DFT results

Compound, Space group, System, Method, Remark, Result
Sr2Mg2SiGe, #46, -, TM, -, density of states N(E) averaged over approximately EF ± 0.4 eV 0.161 states/eV per atom
Cs3Ag3P2, #166, -, SevenNet-0 (machine-learned potential), -, average volume per atom 33.8 A^3/atom
TeSeO4, #5, -, TM, doubtful: it includes the strain energy of another functional's geometry, configurational energy (Pmmn ordering taken as zero) -7.471 meV atom⁻¹
CdOsCl6, #148, -, DFT (r2SCAN), -, heat of formation -0.81 eV/atom
Y4Ag3Zn, #123, (001)-plane biaxial strain: +2%, DFT (r2SCAN), -, average volume per atom 24.0 A^3/atom
RbTlCu2H4, #216, -, r2SCAN-L, -, heat of formation 0.00 eV/atom
NaCrTe2, #164, -, MGGAC, -, calculated electronic band gap 0.71 eV
ScNb4, #12, -, MACE-MPA-0 (machine-learned potential), -, heat of formation 0.07 eV/atom
hafnium titanate (HfTiO4), #59, -, DFT (r2SCAN), -, conduction-band effective mass 1.04 m0
Rb2SeCl6, Fm-3m, -, PET-MAD-S 1.6 (machine-learned potential), -, heat of formation -1.35 eV/atom
Ni5AgIn9, #157, "+2% (0001) biaxial strain, out-of-plane dimension fixed", DFT (r2SCAN), -, density of states N(E) averaged over approximately EF ± 0.4 eV 0.314 states/eV per atom; ⟨σ∥⟩ (tension positive) 4.125 GPa
BaScGeF, #129, -, DFT (r2SCAN), doubtful, hole effective mass (harmonic mean over directions) 1.123 m0
CaMg3Hf4Co6, Pm, -, vdW-DF2, -, average volume per atom 17.7 A^3/atom
In2Ga2SSe5, #164, -, LAK, -, calculated smallest direct gap 0.500 eV
NaNdTa2O6, #225, -, DFT (PBEsol), -, density of states N(E) averaged over approximately EF ± 0.2 eV 0.921 states/eV per atom; spin polarization near EF 80.32 %; largest atomic spin magnetic moment 3.341 Bohr magnetons
Ca4TeSF4, Cmmm, -1.2% uniaxial strain along [010], DFT (PBEsol), -, onset energy of strong light absorption (abs. coeff. 10/μm) 3.131 eV; reflectance at 589 nm 16.90 %; optical constant n at 589 nm 2.396; extinction coefficient κ (λ = 589 nm) 0.000; optical constant n at 193 nm 1.510; extinction coefficient κ (λ = 193 nm) 1.542
Ni5Cu, #187, (0001)-plane biaxial strain: +1.5%, hybrid DFT (HSE06), -, net spin moment 0.72 Bohr magnetons per atom
AsSeBr, #156, -, HSE06+D3, -, calculated electronic band gap 1.61 eV
silver gallium sulfide (AgGaS2), #122, same cell size and shape as AgGaSe2, DFT (LDA), -, conduction-band effective mass 0.08 m0
VMo2Si3C6, #156, -, SCAN+rVV10, doubtful: the cell isn't fully relaxed, heat of formation 0.04 eV/atom
Ba3BiAs4, #71, -, hybrid DFT (HSE06), -, wavenumber of the lowest-lying optical phonon at the Brillouin zone centre (negative if imaginary) 35.45 cm-1
ZnAuAg3, Cm, -, PET-MAD-S 1.6 (machine-learned potential), -, heat of formation -0.05 eV/atom
ScInGaAlSe6, #146, -, SevenNet-0+D3(BJ) (machine-learned potential), without LO-TO splitting, highest-frequency Γ mode without LO–TO splitting 295 cm-1
Ti2InN MAX phase, -, (0001)-plane biaxial strain: +1.5%, DFT (PBEsol), -, average volume per atom 14.3 A^3/atom
LiNbO3-type lithium tantalate, -, sheared by +2.25% between the [0001] and [11-20] axes, hybrid DFT (HSE06), doubtful, hole effective mass (harmonic mean over directions) 2.048 m0
Zr4V5, I4/mmm, no spin, DFT (r2SCAN), -, density of states N(E) averaged over approximately EF ± 0.4 eV 1.458 states/eV per atom
KNaMnH6, #216, -, DFT (PBEsol), -, a-axis lattice constant 7.716 Å; mass density 1.780 g cm⁻³; mean distance to the closest neighbouring atom 1.885 Å
BaGe3S4, #65, -, DFT (r2SCAN), -, compression modulus 59 GPa
chalcopyrite CuBSe2, -, (100)-plane biaxial strain: +1%, hybrid DFT (HSE06), -, c lattice constant 9.674 Å; mass density 5.629 g cm⁻³; mean distance to the closest neighbouring atom 2.166 Å; minimum distance from B to its nearest neighbors 2.082 Å; longest B bond length in the first coordination shell 2.089 Å; relative change in the (100) interplanar spacing -0.944 %
Mg2Cd3ZnS6, P2/m, -, r2SCAN+D3(BJ), doubtful: it includes the strain energy of another functional's geometry, heat of formation -1.05 eV/atom
GdCr2Ge2, #139, -, rMS-RPBEl, -, net spin moment 1.41 Bohr magnetons per atom
MnReIr8, #83, ++− spin pattern, WC, -, largest atomic spin magnetic moment 2.409 Bohr magnetons